First-principles data

Crystal & Space group & Method & Bulk modulus [GPa] \\
\hline
S₃SrTe & No. 33 & r²SCAN+rVV10 & 32 \\
Ag$_{3}$AuSeS & I2$_{1}$3 & r2SCAN & 60 \\
Cu$_{3}$Ga$_{2}$(SeO$_{3}$)$_{6}$ & P2$_{1}$/c & r2SCAN & 61 \\
Cu$_{3}$GeO$_{4}$ & Cm & r2SCAN & 99 \\
Zr$_{2}$Nb$_{3}$Fe & R$\bar{3}$m & r2SCAN & 142 \\
K$_{2}$BaTa$_{2}$O$_{7}$ & I4/mmm & r2SCAN & 110 \\
ScFeCoSi$_{2}$ & I$\bar{4}$m2 & r2SCAN & 170 \\
FrAcS$_{2}$ & R$\bar{3}$m & r²SCAN+rVV10 & 38 \\
Sc$_{8}$P$_{3}$NSe$_{4}$ & R$\bar{3}$m & r2SCAN & 101 \\
Rb$_{5}$PuO$_{6}$ & C2/m & r2SCAN & 36 \\
Fe2NiB & Pnma & r2SCAN & 204 \\
SrPd$_{4}$B & Pnma & r2SCAN & 116 \\
V3RuRh4 & Amm2 & r2SCAN & 256 \\
Sc$_{4}$GeTe$_{4}$ & C2/m & r²SCAN+rVV10 & 51 \\
ordered Cu$_{3}$Ta$_{0.5}$Nb$_{0.5}$Se$_{4}$ & F$\bar{4}$3m & r2SCAN & 38 \\
ordered CdTe$_{0.5}$Se$_{0.5}$ & I$\bar{4}$2d & r²SCAN+rVV10 & 48 \\